Calculated properties

crystal & symmetry & method & result \\
\hline
V2Fe3Ni3 & Pmmm & DFT-r2SCAN & shear elastic modulus 88.6 GPa; Young's modulus 228 GPa; transverse contraction ratio 0.29; calculated density 8.08 g/cc; bulk modulus (K) 177 GPa; universal anisotropy index A^U 2.6 \\
cubic Ni-In compound NiIn$_4$ & Im$\bar{3}$m, no. 229 & DFT-r2SCAN & density of states at the Fermi energy 0.54 per eV per atom \\